{"compound": "ligand exchange [Hg(H₂O)₆]²⁺ + C₅H₇O₂⁻ ⇄ [Hg(C₅H₇O₂)(H₂O)₃]⁺ + 3 H₂O in aqueous medium", "system": "ligand, in any protonation state: acetylacetonate", "method": "PBE0-D3(BJ)/SMD//B3LYP-D4 with no outer waters", "remark": "the same calculation in ωB97M-V/SMD missed its lab check; the method's mean absolute error on like measurements is 10.0 log units", "common logarithm of the equilibrium binding constant at 25 °C": 22.3}
{"compound": "non-crystalline In-Ga oxide of metal composition In:Ga = 1:5", "system": "O atom (bonded to 1 In and 2 Ga at 1.83 to 2.16 Å), pristine, quenched model 4", "method": "HSE06 on r2SCAN geometries", "remark": "such values missed their lab check; a learned potential made the glass; the sign means little, as η is near 1", "C_Q(¹⁷O) [MHz]": 3.74}
{"compound": "Ga dangling-bond centre with two As and one O neighbours near the interface of Al₂O₃ and cation-terminated In₀.₅Ga₀.₅As(001)", "system": "0.5 Å into the In0.5Ga0.5As from interface 2, the lower cation-terminated (001) face of In0.5Ga0.5As against Al2O3, total charge -1, reaction: Ga-H → bare Ga + H in a nearby bond", "method": "HSE06 + transition-state theory with a kT/h prefactor", "remark": "one path at one site in one model; the bonds that change differ from those named; not checked against measurements", "log10 of the ZPE-corrected forward rate constant in s⁻¹ at 125 °C": -3.2, "log10 of the ZPE-corrected forward rate constant in s⁻¹ at 400 °C": 3.6, "zero-point-corrected log10 of the reverse reaction rate in s⁻¹ at 125 °C": 8.1, "zero-point-corrected log10 of the reverse reaction rate in s⁻¹ at 400 °C": 10.3}
{"compound": "α-cristobalite SiO₂(101) with a single-silanol density of 4.9 nm⁻²", "system": "band of the O-H stretch of hydrogen-bonded OH2 bonded to Mg (one mode per cell) at the reacting site before the step Mg-O-H* + HfCl4 → Mg-O-HfCl3* + HCl (earlier: MgCp2 binds at O-H and loses Cp as CpH, then H2O replaces the grafted group's Cp with OH, releasing CpH), lateral cell size 1.6 nm²", "method": "DFT (PBEsol)", "remark": "not checked against measurements; other bonds also changed, which the equation doesn't show", "absolute IR intensity A per cell (E-field perpendicular to the surface) [km/mol]": 290}
{"compound": "hydroxylated monoclinic ZrO2(-111), with 4.5 bridging OH per nm²", "system": "O atom (bonded to C; accepting an H bond from O; one of 5 alike) of intact adsorbed dicobalt hexacarbonyl tert-butylacetylene, coverage 0.75 per nm²", "method": "HSE06 ΔSCF on r2SCAN+rVV10 geometries", "remark": "not checked against measurements; at best metastable, as a reacted form is lower; less sure, as electrons probably drifted into a level that the hole pulls down", "core-level O 1s binding-energy shift (relative to O bonded to C in gaseous CCTBA) [eV]": -0.64}
{"compound": "short-circuited Au(111)/Pca2_1-ZrO₂(001)/Au(111) heterostructure", "system": "8-cation-layer monodomain film, abrupt interfaces, face-centered cubic gold strained to match, cubic fluorite as the polarization reference", "method": "PBEsol with a finer k-mesh on r2SCAN+rVV10 geometries", "remark": "the same calculation in r2SCAN+rVV10 missed its lab check; an electrode reconstructed; includes any change in the interface's bonding", "ferroelectric modulation of the electron barrier height (polarisation away from minus towards the electrode) [eV]": -0.18}
{"compound": "monoclinic hafnium(IV) oxide", "space_group": "P2₁/c", "system": "nearest-neighbor S_O–S_O pair, minimum-energy configuration at every charge state", "method": "DD-r2SCAN", "remark": "not checked against measurements", "relaxation volume ΔV_rel of the 0 charge state [Å³]": 6.1, "biaxial strain coefficient of the formation energy, (001) plane, tensile strain positive, charge state q = 0 [meV/%]": -520, "strain derivative of the defect formation energy under uniaxial tension along [100], charge state 0 [meV/%]": -29}
{"compound": "the intermediate in the aqueous cleavage of the Si-O bond of SiF-O at a corner of the prism Si6O9, on the edge between its two triangles, whose other corners bear H (a cluster model of SiO2) by HF with H3O⁺", "system": "3 further explicit waters, etchant at 1 mol/L, its parts already together, associative path; at this point: adduct", "method": "ωB97M-V/SMD//B3LYP-D4", "Si-O Wiberg bond order (bond to the leaving group)": 0.66, "IAO charge on the central Si atom [e]": 1.96, "IAO partial charge of the leaving oxygen atom [e]": -1.00}
{"compound": "zinc telluride (ZnTe)", "system": "Pb_Zn", "method": "DD-RSH-CAM", "d_NN(Pb–Te) at q = +2 [Å]": 2.82, "distance of the Pb atom from the lattice site, charge +2 [Å]": 0.12, "d_NN(Pb–Te) at q = +1 [Å]": 2.92, "distance of the Pb atom from the lattice site, charge +1 [Å]": 0.09, "d_NN(Pb–Te) at q = 0 [Å]": 2.96, "distance of the Pb atom from the lattice site, charge 0 [Å]": 0.39}
{"compound": "α-aluminum(III) oxide", "system": "nearest-neighbor F_O–Mg_Al pair, charge -1, spin 1/2, about C1 symmetry, nucleus: Al with 5 O at 1.83 to 2.04 Å, with the most spin", "method": "r2SCAN on HSE06 geometries", "remark": "this charge is never the stable one; the isotropic part lacks core polarization", "isotropic component of the aluminum-27 hyperfine interaction [MHz]": 788, "b(²⁷Al) = (A_∥ − A_iso)/2 [MHz]": 28.1}
{"compound": "Si(100)-(2×1):H (one H per dimer atom)", "system": "reaction Si-H* + GaEt3 → Si-Et* + GaHEt2 (ligand's swap with surface hydrogen), periodic cell with a 1.18 nm² cross section", "method": "HSE06-D3(BJ)//r2SCAN+rVV10", "remark": "its k-points omit Γ, so the gap may be too wide", "position of the reacted slab's lowest empty electronic state relative to E_vac after release of any product gas [eV]": -3.18}
{"compound": "non-crystalline In-Zn oxide of metal composition In:Zn = 1:2", "system": "O atom (bonded to 2 In and 2 Zn at 1.99 to 2.22 Å), pristine, quenched model 5", "method": "HSE06 on r2SCAN geometries", "remark": "such values missed their lab check; a learned potential made the glass", "C_Q(¹⁷O) [MHz]": 2.66}
{"compound": "aluminium nitride (AlN)", "space_group": "P6₃mc", "system": "decohesion at a (101̄0) layer of calcium atoms substituting for aluminum, wurtzite-type, Ca sheet concentration 1.62 nm⁻², i.e. 1 per 4 (1×1) cells of the plane, no net charge, interplanar gap of 1.79 Å at the cut, each half ending in Al and N, Ca inside the crystal prior to cleavage", "method": "DFT (r2SCAN)", "Bader charge on Ca [e]": 1.42, "nearest Ca–N separation [Å]": 2.196, "μ(Ca) [μ_B]": 0.04, "sheet-normal dilatation [Å]": 0.12}
{"compound": "h-boron nitride", "space_group": "P6₃/mmc", "system": "nearest-neighbor Si_B–V_N pair, at the measured lattice, charge +1, spin 1/2, about C2 symmetry, nucleus: N with 3 B at 1.41 to 1.45 Å, 1.41 Å from the atom with the most spin, mean of 2 alike", "method": "r2SCAN on HSE06 geometries", "C_Q(¹⁴N) [MHz]": -0.33, "spin density integrated over the atom's Voronoi cell [electrons]": 0.031}
{"compound": "antipolar Pbca phase of Hf₀.₇₅Zr₀.₂₅O₂ with 3.12% Ti substitution on the cation sublattice", "system": "fully relaxed Hf₂₃Zr₈TiO₆₄ supercell, one special quasi-random structure", "method": "DFT (LDA)", "remark": "not checked against measurements", "energy relative to the polar o-phase (Pca2_1) [meV per formula unit]": -17.2}
{"compound": "wurtzite GaN", "space_group": "P63mc", "system": "As on N's site next to interstitial F, charge 0, spin 1/2, about Cs symmetry, nucleus: As with 1 F at 2.15 Å and 4 Ga at 2.30 to 2.40 Å, part of the defect and with the most spin", "method": "hybrid DFT (HSE06)", "remark": "this charge is never the stable one", "⁷⁵As nuclear quadrupole coupling constant [MHz]": 255, "asymmetry parameter η": 0.02, "spin density integrated over the atom's Voronoi cell [electrons]": 0.383, "local s-channel spin population (PAW-sphere projection) [electrons]": 0.006, "p-orbital spin population in the atom's PAW sphere [electrons]": 0.246, "d contribution to the site's PAW-sphere spin magnetisation [electrons]": 0.010}